Crystal & Case & Functional & Net magnetic moment [μB/atom] \\
\hline
FeH$_{2}$O$_{2}$ & nanosheet, -0.5% in-plane biaxial strain & HSE06 & 0.80 \\